{"formula": "P6_3/mmc AuSn(10-10) on top of I-42d AgInSe2(101)", "xc": "r2SCAN+rVV10", "remark": "this method failed a lab check: work of separation", "work per unit area to separate the interface into two free surfaces [J m⁻²]": 0.822}
{"formula": "C2/m As2Te3(001) on R-3m SmSI(0001)", "xc": "r2SCAN+rVV10", "work per unit area to separate the interface into two free surfaces [J m⁻²]": 0.209, "closest atomic contact across the interface [Å]": 3.60, "dipole-induced potential shift at the interface [eV]": 0.203}
{"formula": "P-3m1 Ta2C(0001) on top of C2/m TaAs2(20-1)", "xc": "r2SCAN+rVV10", "work per unit area to separate the interface into two free surfaces [J m⁻²]": 3.88, "closest atomic contact across the interface [Å]": 2.47, "contact potential difference (CPD) [eV]": -0.126}
{"formula": "Cmcm BaPdS2(010) on top of P-3m1 MgI2(0001), lattice match 2", "xc": "r2SCAN+rVV10", "work per unit area to separate the interface into two free surfaces [J m⁻²]": 0.245, "closest atomic contact across the interface [Å]": 3.57, "dipole-induced potential shift at the interface [eV]": 0.0202}
{"formula": "P-3m1 Ge2Sb2Te5(0001) on F-43m InP(111)A, fit 2", "xc": "r2SCAN+rVV10", "work per unit area to separate the interface into two free surfaces [J m⁻²]": 0.404, "closest atomic contact across the interface [Å]": 3.17, "dipole-induced potential shift at the interface [eV]": -0.387}
{"formula": "Fddd TiGe2(111) on top of P6_3/mmc Mg(10-11)", "xc": "r2SCAN+rVV10", "work per unit area to separate the interface into two free surfaces [J m⁻²]": 1.71, "closest atomic contact across the interface [Å]": 2.58, "contact potential difference (CPD) [eV]": 0.609}
{"formula": "R-3m LaCuO2(11-20) on top of P-1 In4Sn3O12(001)", "xc": "r2SCAN+rVV10", "work per unit area to separate the interface into two free surfaces [J m⁻²]": 1.50, "closest atomic contact across the interface [Å]": 2.13, "dipole-induced potential shift at the interface [eV]": -2.05}
{"formula": "Cmcm CsCuO(110) on top of P-3m1 BaMg2As2(0001)", "xc": "r2SCAN+rVV10", "work per unit area to separate the interface into two free surfaces [J m⁻²]": 0.494, "closest atomic contact across the interface [Å]": 1.98, "dipole-induced potential shift at the interface [eV]": -2.53}
{"formula": "Pnma Cd2GeAs4(100) on top of P-3m1 Hf2N2S(0001)", "xc": "r2SCAN+rVV10", "work per unit area to separate the interface into two free surfaces [J m⁻²]": 0.830, "closest atomic contact across the interface [Å]": 2.46, "dipole-induced potential shift at the interface [eV]": -0.181}
{"formula": "P2_1/m MoTe2(001) on top of P6/mmm YCu5(10-10)", "xc": "r2SCAN+rVV10", "work per unit area to separate the interface into two free surfaces [J m⁻²]": 1.55, "closest atomic contact across the interface [Å]": 2.51, "contact potential difference (CPD) [eV]": 1.29}
{"formula": "P6_3/mmc La(0001) on top of Fm-3m BaS(100)", "xc": "r2SCAN+rVV10", "remark": "this method failed a lab check: work of separation", "work per unit area to separate the interface into two free surfaces [J m⁻²]": 0.806}
{"formula": "I-42d AgAlTe2(110) on top of P6_3/mmc MoSe2(0001)", "xc": "r2SCAN+rVV10", "work per unit area to separate the interface into two free surfaces [J m⁻²]": 0.209, "closest atomic contact across the interface [Å]": 3.48, "dipole-induced potential shift at the interface [eV]": -0.0854}
{"formula": "Fm-3m ScSb(100) on top of Fm-3m Cu(111), lattice match 2", "xc": "r2SCAN+rVV10", "work per unit area to separate the interface into two free surfaces [J m⁻²]": 1.86, "closest atomic contact across the interface [Å]": 2.54, "contact potential difference (CPD) [eV]": -0.613}
{"formula": "Fm-3m RbF(100) on top of P4_2/mnm SnO2(100)", "xc": "r2SCAN+rVV10", "work per unit area to separate the interface into two free surfaces [J m⁻²]": 0.199, "closest atomic contact across the interface [Å]": 2.99, "dipole-induced potential shift at the interface [eV]": -0.530}
{"formula": "P6_3/mmc Ti3Al(0001) on top of Cmc2_1 Si2N2O(010)", "xc": "r2SCAN+rVV10", "remark": "this method failed a lab check: work of separation", "work per unit area to separate the interface into two free surfaces [J m⁻²]": 3.27}
{"formula": "Fe(110) on Sc2O3(110) (bixbyite structure)", "xc": "r2SCAN+rVV10", "remark": "this method failed a lab check: a work of adhesion's change between two substrates", "reversible work per unit area to separate the interface into two free surfaces [J m⁻²]": 1.49, "adhesion work (no more than twice the surface energy of the metal) [J m⁻²]": 1.49, "Young–Dupré contact angle [deg]": 118}
{"formula": "P-3m1 MgBr2(0001) on top of P4mm BaTiO3(100)", "xc": "r2SCAN+rVV10", "work per unit area to separate the interface into two free surfaces [J m⁻²]": 0.274, "closest atomic contact across the interface [Å]": 3.16, "dipole-induced potential shift at the interface [eV]": -0.244}
{"formula": "Pm-3m PdCu3(110) on top of Ia-3 In2O3(110)", "xc": "r2SCAN+rVV10", "remark": "this method failed a lab check: work of separation", "work per unit area to separate the interface into two free surfaces [J m⁻²]": 2.01}
{"formula": "Fm-3m Co2MnSi(110) on Fm-3m NaCl(110)", "xc": "r2SCAN+rVV10", "remark": "this method failed a lab check: work of separation", "work per unit area to separate the interface into two free surfaces [J m⁻²]": 0.654}
{"formula": "P6/mmm VB2(10-11) on top of Fm-3m Al(100)", "xc": "r2SCAN+rVV10", "work per unit area to separate the interface into two free surfaces [J m⁻²]": 2.65, "closest atomic contact across the interface [Å]": 2.20, "contact potential difference (CPD) [eV]": 0.431}
{"formula": "P6_3/mmc MoS2(0001) on top of I-42m Cu2WS4(001)", "xc": "r2SCAN+rVV10", "work per unit area to separate the interface into two free surfaces [J m⁻²]": 0.287, "closest atomic contact across the interface [Å]": 3.40, "dipole-induced potential shift at the interface [eV]": 0.0561}
{"formula": "I4_1/amd Sn(101) on top of P-3m1 Ni2In3(10-10), lattice match 4", "xc": "r2SCAN+rVV10", "work per unit area to separate the interface into two free surfaces [J m⁻²]": 2.01, "closest atomic contact across the interface [Å]": 2.59, "contact potential difference (CPD) [eV]": 0.141}
{"formula": "Pnma LaLuO3(100) on top of Fm-3m AgCl(100)", "xc": "r2SCAN+rVV10", "work per unit area to separate the interface into two free surfaces [J m⁻²]": 0.995, "closest atomic contact across the interface [Å]": 2.15, "dipole-induced potential shift at the interface [eV]": 0.281}
{"formula": "Fm-3m Ca(111) on top of R-3 CaSnF6(01-12)", "xc": "r2SCAN+rVV10", "remark": "this method failed a lab check: work of separation", "work per unit area to separate the interface into two free surfaces [J m⁻²]": 4.99}
{"formula": "Cu(111) coating on scheelite-type HfGeO4(001)", "xc": "r2SCAN+rVV10", "remark": "this method failed a lab check: a work of adhesion's change between two substrates", "reversible work per unit area to separate the interface into two free surfaces [J m⁻²]": 0.730, "adhesion work (no more than twice the surface energy of the metal) [J m⁻²]": 0.729, "Young–Dupré contact angle [deg]": 127}
{"formula": "I4/mcm Zr2Ni(110) on top of P6_3/mmc Ru(0001)", "xc": "r2SCAN+rVV10", "work per unit area to separate the interface into two free surfaces [J m⁻²]": 4.80, "closest atomic contact across the interface [Å]": 2.67, "contact potential difference (CPD) [eV]": -1.58}
{"formula": "Fm-3m BaTe(100) on Fm-3m CaF2(110)", "xc": "r2SCAN+rVV10", "work per unit area to separate the interface into two free surfaces [J m⁻²]": 0.398, "closest atomic contact across the interface [Å]": 2.66, "dipole-induced potential shift at the interface [eV]": 1.08}
{"formula": "Pm-3m TbZn(110) on P42/mnm Bi2MgO6(110)", "xc": "r2SCAN+rVV10", "remark": "this method failed a lab check: work of separation", "work per unit area to separate the interface into two free surfaces [J m⁻²]": 6.48}
{"formula": "Fm-3m Ag(100) on P42/mnm CoF2(110)", "xc": "r2SCAN+rVV10", "remark": "this method failed a lab check: work of separation", "work per unit area to separate the interface into two free surfaces [J m⁻²]": 0.725}
{"formula": "Pm-3n Nb3Te(111) on Fm-3m Cu(111)", "xc": "r2SCAN+rVV10", "work per unit area to separate the interface into two free surfaces [J m⁻²]": 3.23, "closest atomic contact across the interface [Å]": 2.46, "contact potential difference (CPD) [eV]": -1.31}
{"formula": "Au(111) on Y2SiO5(−111) (X2 oxyorthosilicate structure)", "xc": "r2SCAN+rVV10", "remark": "this method failed a lab check: a work of adhesion's change between two substrates", "reversible work per unit area to separate the interface into two free surfaces [J m⁻²]": 0.820, "adhesion work (no more than twice the surface energy of the metal) [J m⁻²]": 0.817, "Young–Dupré contact angle [deg]": 109}
{"formula": "Im-3m Li(100) on top of P4/mmm Ba2Nb5O9(001)", "xc": "r2SCAN+rVV10", "work per unit area to separate the interface into two free surfaces [J m⁻²]": 1.93, "closest atomic contact across the interface [Å]": 1.89, "contact potential difference (CPD) [eV]": -0.0618}